Calculations on orthorhombic Bi2O2S(021) with a cubic Pb(100) overlayer with r2SCAN+rVV10 yield a minimum interfacial distance of 2.36 Å and an interface dipole (ID) of 0.214 eV.
With a dielectric-dependent hybrid with spin–orbit coupling, we obtain for Ba0.5Pb0.5Zr0.25Hf0.75O3/SrZrO3 on Ba0.5Pb0.5Zr0.25Hf0.75O3(001) (remark: this method failed a lab check: barrier for electrons) a conduction band discontinuity ΔEc (positive if higher in the second layer) of 0.713 eV.